DFT results

A neutral O interstitial in Mg14YSc (P4/mmm) (64-atom cell, from the pure elements) was studied in DFT-LDA (remark: doubtful: it includes the strain energy of another functional's geometry), where its defect formation energy equals -4.7 eV.
Within HSE12s, a silver atom occupying an iridium lattice site (Ag$_{Ir}$) (site 1 of 3) in Ir$_5$Al (Cmmm, orthorhombic) (1 in every 30 substituted) is found to have a density of states within about 0.4 eV of the Fermi level of 0.610 states/eV per atom.
Within MS1, a zinc atom occupying a nickel lattice site (Zn$_{Ni}$) in Pd$_4$NiCuSn$_2$ (Pmmm, orthorhombic) (1 in every 4 substituted) is found to have a density of states within about 0.4 eV of the Fermi level of 0.440 states/eV per atom.
Within BEEF-vdW, a gold atom occupying a palladium lattice site (Au$_{Pd}$) (site 2 of 3) in Lu$_3$Pd$_4$ (R$\bar{3}$, rhombohedral) (1 in every 16 substituted) is found to have a substitution energy of 0.3 eV.
the AgCu$_2$Al$_4$ (100) surface (I4mm, tetragonal) (6.9 Å slab) was studied in HSE (remark: doubtful: the cell's symmetry or starting geometry may have kept it from a lower structure), where its work function equals 3.9 eV.
the In$_3$Al$_2$P$_4$Sb (11$\bar{2}$0) surface (R3m, rhombohedral) (4.1 Å slab) was studied in r²SCAN, where its electron affinity equals 3.6 eV.
Within HSE12s, the BaCu$_2$Ga$_5$ (010) surface (Immm, orthorhombic) (14.2 Å slab) is found to have a computed band gap of 0.0 eV.
TaRu$_3$Ni$_3$Al$_5$ (P4mm, tetragonal) was studied in GGA-PBEsol, where its lattice constant a equals 3.003 Å and its lattice constant c equals 17.25 Å.